Computed values

formula, symmetry, theory, result, experiment
B2 HfPt, Pm-3m, r2SCAN, mass density 17.03 g/cm^3; energy above the convex hull of competing phases 212 meV per atom; cohesion energy 7.03 eV/atom; DOS at E_F 0.71 per eV per atom, -
orthorhombic Rh3Te2, Cmcm, r2SCAN, mass density 10.39 g/cm^3; cohesion energy 4.45 eV/atom; DOS at E_F 0.62 per eV per atom, -
tetragonal Sc2MgZrSb4, I4/mmm, r2SCAN, mass density 5.60 g/cm^3; energy above the convex hull of competing phases 68 meV per atom; cohesion energy 4.02 eV/atom; DOS at E_F 0.17 per eV per atom, -
trigonal RbInW2O8, P-3m1, r2SCAN, mass density 5.10 g/cm^3; energy above the convex hull of competing phases 18 meV per atom; cohesion energy 5.73 eV/atom, -
wurtzite BP, P63mc, r2SCAN, mass density 2.97 g/cm^3; energy above the convex hull of competing phases 14 meV per atom; cohesion energy 5.26 eV/atom, "BP (F-43m): cohesive energy = 984 kJ/mol (heats of formation); BP (sphalerite, F-43m): density = 2.89 g/cm³ (300 K, pycnometry)"
cubic ZrCu2Zn, Fm-3m, r2SCAN, mass density 8.06 g/cm^3; energy above the convex hull of competing phases -3 meV per atom; cohesion energy 3.99 eV/atom; DOS at E_F 0.31 per eV per atom, -
tetragonal Ta5Ga3, I4/mcm, r2SCAN, mass density 13.91 g/cm^3; energy above the convex hull of competing phases 18 meV per atom; cohesion energy 6.36 eV/atom; DOS at E_F 0.52 per eV per atom, -
rhombohedral ZnS2O6F2, R-3, r2SCAN, mass density 2.87 g/cm^3; energy above the convex hull of competing phases -47 meV per atom; cohesion energy 4.03 eV/atom, -
sulvanite-type Cu3VSe4, -, r2SCAN, mass density 5.32 g/cm^3; energy above the convex hull of competing phases -126 meV per atom; cohesion energy 3.88 eV/atom, -
LiSi11BO24, P1, r2SCAN, mass density 1.55 g/cm^3; energy above the convex hull of competing phases 52 meV per atom; cohesion energy 6.36 eV/atom, -
Cd2GeI6, R-3m, optB86b-vdW, mass density 5.46 g/cm^3; energy above the convex hull of competing phases 0 meV per atom, -
orthorhombic BaMo4As2, Cmmm, r2SCAN, mass density 7.96 g/cm^3; cohesion energy 4.64 eV/atom; DOS at E_F 0.61 per eV per atom, -
rhombohedral BaNb2O3(PO4)2, R-3c, r2SCAN, mass density 4.22 g/cm^3; energy above the convex hull of competing phases -12 meV per atom; cohesion energy 6.17 eV/atom, -
TbTh2Al6, P6/mmm, r2SCAN, mass density 6.29 g/cm^3; DOS at E_F 0.455 per eV per atom, -
orthorhombic Ba2LuIn3O8, Pmc21, r2SCAN, mass density 7.62 g/cm^3; energy above the convex hull of competing phases 9 meV per atom; cohesion energy 5.25 eV/atom, -
rhombohedral Ba2Sr2Cu15, R-3m, PBE, mass density 6.07 g/cm^3; energy above the convex hull of competing phases 72 meV per atom; cohesion energy 3.14 eV/atom; DOS at E_F 0.42 per eV per atom, -
tetragonal LaBiO2Se, I4mm, r2SCAN+D4, mass density 7.89 g/cm^3; energy above the convex hull of competing phases -1 meV per atom, -
rock-salt ThC, Fm-3m, r2SCAN+rVV10, mass density 10.60 g/cm^3; cohesion energy 7.46 eV/atom; DOS at E_F 0.411 per eV per atom, "density = 10.65 g/cm³ (given as specific gravity), cohesive energy = 1435 kJ/mol (heats of formation)"
tetragonal Ca2CuN2, I4/mmm, r2SCAN, mass density 3.70 g/cm^3; energy above the convex hull of competing phases 29 meV per atom; cohesion energy 4.23 eV/atom; DOS at E_F 0.52 per eV per atom, -
Sm3Y2Pd2Sb, I-42m, r2SCAN, mass density 7.55 g/cm^3; energy above the convex hull of competing phases 27 meV per atom; DOS at E_F 0.73 per eV per atom, -
tetragonal Os4AlSi3, I4/mmm, r2SCAN, mass density 14.17 g/cm^3; energy above the convex hull of competing phases 9 meV per atom; cohesion energy 6.67 eV/atom; DOS at E_F 0.30 per eV per atom, -
hexagonal HgTiN2, P63/mmc, r2SCAN, mass density 8.79 g/cm^3; cohesion energy 4.26 eV/atom; DOS at E_F 0.019 per eV per atom, -
Eu2H3I, P-3m1, r2SCAN, mass density 6.50 g/cm^3; energy above the convex hull of competing phases 1 meV per atom; cohesion energy 3.11 eV/atom, -
triclinic CoFe2AsTe5, P-1, r2SCAN+rVV10, mass density 8.06 g/cm^3; energy above the convex hull of competing phases 42 meV per atom; cohesion energy 3.49 eV/atom; DOS at E_F 0.23 per eV per atom, -